First-principles data

NbSn2Se4Te2 in P3m1 by rev-vdW-DF2 → formation energy per atom -0.2 eV/atom
tetragonal Ba₃AsClBr₂ in P4/mmm, no. 123 by TM → formation energy per atom -2.1 eV/atom
monoclinic Pt₇In₃ in C2/m, no. 12 by AM05 (remark: doubtful: it includes the strain energy of another functional's geometry) → formation energy per atom -0.4 eV/atom
rhombohedral Sc₂InS in R-3m, no. 166 by MS2 (remark: doubtful: it includes the strain energy of another functional's geometry) → formation energy per atom -1.3 eV/atom
tetragonal Ba₄Sb₂S in I4/mmm, no. 139 by LDA → formation energy per atom -1.3 eV/atom
monoclinic PdNi₂AgIn₆ in Pm, no. 6 by GGA-PBEsol → formation energy per atom -0.2 eV/atom
Sc4La4Sb3As in Amm2 by r²SCAN → formation energy per atom -0.9 eV/atom
tetragonal Sc₂Ru₄GaTl in P4/mmm, no. 123 by AM05 (remark: doubtful: it includes the strain energy of another functional's geometry) → formation energy per atom -0.2 eV/atom